First-principles data

Task: estimate the scalar-relativistic r2SCAN result for an isolated pair of neutral Co and Cu atoms (lowest electronic state found).
Answer: ΔE from the lowest to the next-lowest electronic configuration found at R = 0.25 Å 0.16 eV, ΔE from the lowest to the next-lowest electronic configuration found at R = 0.3 Å 0.83 eV, ΔE from the lowest to the next-lowest electronic configuration found at R = 0.4 Å 0.12 eV, ΔE from the lowest to the next-lowest electronic configuration found at R = 0.45 Å 0.27 eV, ΔE from the lowest to the next-lowest electronic configuration found at R = 0.5 Å 0.09 eV and ΔE from the lowest to the next-lowest electronic configuration found at R = 0.6 Å 0.32 eV

Task: estimate the r2SCAN with semicore states result for an In atom (bonded to 5 O at 2.06 to 2.36 Å) in amorphous InGaZnO4 of low density (5.53 g/cm³) (defect-free, quenched sample 8) (remark: such values missed their lab check, which had only other elements; a learned potential made the glass).
Answer: QCC C_Q for In-115 515 MHz

Task: estimate the r2SCAN+rVV10 on r2SCAN geometries result for an added Rh atom in a-SiN:H (H content 20 at.%) (defect charge +2, EF at mid-gap, mean over cells (lowest-energy site in each)) (remark: not checked against measurements; the glass is a bond-switching model; the glass settled further in some cells; the guest binds to a flaw of the glass in some cells).
Answer: solution energy with respect to elemental bulk Rh 3.75 eV and solution energy referenced to the isolated Rh atom -2.04 eV

Q: What does rev-vdW-DF2 give for scission of surface-bound CCCCC into surface-bound CCCC and a carbon adatom on Mo(321)?
A: The C–C distance at the transition state (breaking bond) is 2.09 Å, the modulus of the imaginary harmonic frequency of the transition structure on a rigid slab is 240 cm⁻¹, the net Bader charge of the adsorbate at the transition state is -3.42 e and the ZPE correction to Ea,fwd is -0.06 eV.

Task: estimate the ωB97X-D3(BJ) result for gaseous AcOH⁺ (doublet, cation of: acetic acid).
Answer: shortest C–H bond length 1.090 Å, maximum C–H bond length 1.095 Å, R_C–C 1.490 Å, shortest C–O bond length 1.255 Å, maximum C–O bond length 1.282 Å and bond length between O and H 0.978 Å

Q: What does r2SCAN give for a Ga atom (bonded to 4 O; 2.01 Å from the defect) at an O vacancy (charge 0; the missing O was bonded to 1 In, 1 Ga and 2 Zn; nearest metals Zn at 1.7 Å, In at 1.7 Å, Ga at 2.0 Å, Zn at 2.4 Å and Zn at 3.5 Å) in amorphous In-Ga-Zn-O (In:Ga:Zn = 2:1:3) (remark: such values missed their lab check; a learned potential made the glass; it may ionize in a larger cell; includes a lasting rearrangement of the glass)?
A: The ⁷¹Ga quadrupole coupling C_Q (eQV_zz/h) is 18.4 MHz and the asymmetry parameter η of the electric field gradient tensor is 0.32.

Q: What does r2SCAN + T-matrix and Boltzmann transport give for interstitial fluorine (F_i) in cubic indium arsenide (F-43m) (q = -1, defect density 1×10²⁰ cm⁻³, without phonon-carrier scattering) (remark: this method missed its lab check on dopants that give free carriers; the defect's scattering is probably a little low; the host's gap nearly or wholly closes in this functional)?
A: The phonon thermal conductivity at 300 K including only the defect's force-constant perturbation and not its mass is 16.9 W/(m·K).

Q: What does r2SCAN give for interstitial platinum (Pt_i) in α-alumina (defect charge of 0) (remark: such values missed their lab check)?
A: The initial-state O 1s BE shift vs. pristine bulk (one atom, 1.9 Å from defect center) is -0.29 eV, the initial-state O 1s BE shift vs. pristine bulk (one atom, 2.0 Å from defect center) is 0.35 eV, the initial-state O 1s BE shift vs. pristine bulk (one atom, 2.4 Å from defect center) is -0.14 eV, the initial-state O 1s BE shift vs. pristine bulk (one atom, 2.5 Å from defect center) is -0.08 eV, the initial-state O 1s BE shift vs. pristine bulk (one atom, 2.6 Å from defect center) is -0.83 eV and the initial-state O 1s core-level binding-energy shift relative to the perfect crystal (single atom 2.8 Å from the defect center, lower value of the 2 inequivalent sites at that distance) is 0.06 eV.

Q: What does HSE06 give for a carbon atom occupying an oxygen lattice site (C_O) in baddeleyite-type hafnium oxide (O site, CN = 3 (Hf), d_avg = 2.08 Å, M = 0 μB (q = +4), 1 μB (q = +3), metastable at q = +4) (remark: it has rearranged away from the named sites; the host also self-traps holes; such barriers missed their lab check, and real ones can be far lower)?
A: The classical barrier to hole trapping by the defect in charge state +3, from configuration-coordinate curves is 0.22 eV and the nonradiative hole capture barrier in the Marcus approximation, charge state +3 before capture is 0.20 eV.

Q: What does B2GP-PLYP-D3(BJ)//ωB97X-D3(BJ) give for the gas-phase dissociative ionization e⁻ + Mg(tBu)Cl → Mg(tBu) + Cl⁺ + 2 e⁻ (remark: not checked against measurements)?
A: The thermochemical threshold Eth(0 K) is 17.62 eV.

Q: What does r2SCAN on HSE06 geometries give for In on Si's site next to interstitial Si in diamond cubic Si (Fd-3m) (charge 0, spin 1/2, about Cs symmetry, nucleus: Si with 6 Si at 2.46 to 2.80 Å and 1 In at 2.52 Å, part of the defect and with the most spin) (remark: probably depends on the cell's size)?
A: The net unpaired spin inside the atomic Voronoi polyhedron is 0.156 electrons.

Task: estimate the HSE06 result for monoclinic HfO2, space group P21/c, doped with cadmium (6.25% of cation sites) and containing 3.12% compensating oxygen vacancies (fully relaxed, single Hf30Cd2O62 SQS) (remark: not checked against measurements).
Answer: computed VBM–CBM gap (counting any defect levels) 4.8 eV

Task: estimate the r2SCAN result for an N dangling bond bonded to two Si and one Al, close to the interface of Si3N4 on polar Al0.25Ga0.75N faces (1.2 Å into the amorphous Si3N4 from interface 1, the metal face, (0001), of Al0.25Ga0.75N against Si3N4, total charge +1, reaction: N-H + H on an anion → bare N + H2) (remark: one path at one site in one model; an end point may not be fully relaxed; the end is hardly a minimum; a lower spin state wasn't relaxed; not checked against measurements).
Answer: reaction energy, ΔE 4.17 eV

Q: What does PBEsol give for the Al adatom on Al-terminated C15 Al2Sc(111) (ideal cut, lowest-energy termination) (remark: the same calculation in r2SCAN missed its lab check on pure metals' adatoms)?
A: The migration energy is 0.92 eV and the total activation energy of diffusion (E_form + E_mig), stoichiometric crystal at 300 °C is 1.69 eV.

Q: What does rev-vdW-DF2 give for Ru(OH)* → RuO* + H* on Ru(10-11) (remark: this method puts whole depositions too far uphill)?
A: The reaction energy E_rxn, non-interacting separate adsorbates is -0.14 eV.

Q: What does r2SCAN give for F at the coincidence interface of Rh(111) with N-terminated WC-type TaN(0001) (one solute atom per 1.00 nm², matched at 16:13 surface cells, rotated by 13.9°, TaN strained by 1.5% and 1.5%) (remark: this method missed its lab check; an idealized interface, with no sites tried inside the TaN; the fracture surfaces are metastable; the host has moments that may be an artifact)?
A: The Rice-Wang change in work of separation per solute atom, solute on the TaN fracture surface (negative if embrittling) is -4.82 eV and the solute-induced change in the work of separation per unit area, with the solute left on the TaN fracture surface is -0.77 J m⁻².